Computed values

crystal & system & method & remark & minimum boron–carbon separation r$_{min}$ [Å] & k$_{stretch}$(B–C) for the nearest C [eV/Å²] & B–C distance (2nd to 4th nearest C atoms) [Å] & radial force constant k$_r$ between B and each of the 2nd to 4th closest neighbouring C atoms [eV/Å²] & distance between B and its 6 nearest Si neighbours [Å] & harmonic boron–silicon stretch constant for the 6 closest silicon atoms [eV/Å²] \\
\hline
4H-silicon carbide & interstitial boron (B$_{\mathrm{i}}$), 4H, q = +3 & DFT-PBEsol & from a small supercell, whose images affect the defect strongly & 1.73 & 2.9 & 1.76 & 1.5 & 2.31 & 5.3 \\